First-principles data

| Crystal | Space group | Case | Theory | Result |
|---|---|---|---|---|
| monoclinic CrCoSi2 | P21 | - | r2SCAN meta-GGA | density ρ 6.14 g/cm^3; energy above the convex hull of competing phases 91 meV/atom; E_coh 4.66 eV atom⁻¹; electronic density of states at the Fermi level N(E_F) 0.42 per eV per atom |
| tetragonal NaTaWN4 | I-4 | - | r2SCAN meta-GGA | density ρ 5.92 g/cm^3; energy above the convex hull of competing phases 81 meV/atom; E_coh 5.92 eV atom⁻¹ |
| tetragonal Cu3FeIn2Te6 | P-4m2 | - | r2SCAN+rVV10 | density ρ 6.03 g/cm^3; energy above the convex hull of competing phases 34 meV/atom; E_coh 3.35 eV atom⁻¹ |
| Hf2CuSi3 | Pmmn | no spin | r2SCAN meta-GGA | density ρ 8.71 g/cm^3; E_coh 5.49 eV atom⁻¹; electronic density of states at the Fermi level N(E_F) 0.383 per eV per atom |